Calculated properties

- SrAg9Sn2 (R-3m): r²SCAN resistivity times mean free path along worst axis 23.7 ×10⁻¹⁶ Ω m²
- As1 Bi1 Sn1 (C2/m, no. 12): r2SCAN+rVV10 resistivity times mean free path along worst axis 21.5 ×10⁻¹⁶ Ω m²
- Ga1 Rh2 Zn1 (P4/mmm, no. 123): r²SCAN resistivity times mean free path along worst axis 12.4 ×10⁻¹⁶ Ω m²
- Ag1 Al4 Ba3 (Pmmn, no. 59): r²SCAN resistivity times mean free path along worst axis 230 ×10⁻¹⁶ Ω m²
- Ca2 P3 Pd6 (P-62m, no. 189): r²SCAN resistivity times mean free path along worst axis 36.7 ×10⁻¹⁶ Ω m²
- Al4 Co3 Fe1 (P4/mmm, no. 123): r²SCAN resistivity times mean free path along worst axis 23.3 ×10⁻¹⁶ Ω m²
- O5 P1 Pt1 (C2/c, no. 15): r²SCAN resistivity times mean free path along worst axis 185 ×10⁻¹⁶ Ω m²
- Au2 Ca1 Ga1 (P63/mmc, no. 194): r²SCAN resistivity times mean free path along worst axis 22.9 ×10⁻¹⁶ Ω m²
- Ag4 Au2 In3 (P-1, no. 2): r²SCAN resistivity times mean free path along worst axis 14.9 ×10⁻¹⁶ Ω m²
- W2RhPt (P4/mmm): r²SCAN resistivity times mean free path along worst axis 14.5 ×10⁻¹⁶ Ω m²
- Y4Mg3Pd (P4/mmm): r²SCAN resistivity times mean free path along worst axis 21.8 ×10⁻¹⁶ Ω m²
- Ge4 Ir1 La2 Pd1 (Amm2, no. 38): r²SCAN resistivity times mean free path along worst axis 47.6 ×10⁻¹⁶ Ω m²